DFT results

| Crystal | Symmetry | System | Functional | Remark | Result |
|---|---|---|---|---|---|
| BaHf6Ta2Sb4S24 | C2/m, monoclinic | - | DFT (r2SCAN) | - | net magnetic moment μ 0.0 Bohr magnetons per atom |
| chalcopyrite BeSnP2 | - | - | the study of doping limits (r2SCAN, against HSE06's band edges) | - | E_pin(p-type) − E_VBM -0.07 eV; n-type doping limit below the conduction band minimum -0.02 eV |
| Cu7V12O33 (copper vanadium oxide) | P-1, triclinic | - | r2SCAN+U | the magnetic order is undecided | net magnetic moment μ 0.0 Bohr magnetons per atom |
| Na3Er4CuPd24O32 | R3, rhombohedral | - | DFT (PBEsol) | - | enthalpy of formation -1.1 eV/atom |
| HgAl2S4 (mercury aluminum sulfide) | I-42m, tetragonal | - | r2SCAN+rVV10 | - | K0 48 GPa |
| Ca2RhNbO6 (calcium rhodium niobium oxide) | P2_1/c, monoclinic | - | r2SCANh | - | enthalpy of formation -2.7 eV/atom |
| Y-Re-Ir compound Y2ReIr3 | R-3m, rhombohedral | (02-21) surface | DFT (r2SCAN) | - | surface formation energy 2.2 J/m² |
| AlSiTe | R-3m, rhombohedral | - | r2SCAN+rVV10 | - | enthalpy of formation -0.3 eV/atom |
| Ce2Rh2O7 | Fd-3m | (211) surface | DFT (r2SCAN) | may be polar | surface formation energy 1.5 J/m² |
| (001)-oriented copper(I) oxide surface | Aem2, orthorhombic | - | r2SCAN+U | - | surface formation energy 0.8 J/m² |
| YB3O6 | Pbcn | - | hybrid DFT (HSE06) | - | theoretical Eg 7.2 eV |
| LiMgSb (lithium magnesium antimonide) | P4_2/mmc, tetragonal | - | r2SCAN+rVV10 | - | shear modulus G 29 GPa; Young modulus 71 GPa |